Simulation summary

r²SCAN predicts that BaZn2O3 [Immm, #71] has a cell volume per atom of 13.3 Å^3/atom.
MACE-MPA-0 (machine-learned potential) predicts that Rb5AgO2Te [P4/mmm] (remark: without LO-TO splitting) has a top zone-centre optical mode of 504 1/cm.
PET-OMat-S (machine-learned potential) gives Ir3Ni4 [C2/m, #12] a cell volume per atom of 12.4 Å^3/atom.
r²SCAN+D3(BJ) gives rhombohedral Bi2Se3 [R-3m] (+3% uniaxial strain along [1-100], other dimensions held) an E(ε) − E(0) of 6.541 meV per atom and a stress along the uniaxial loading direction (positive for tension) of 2.399 GPa.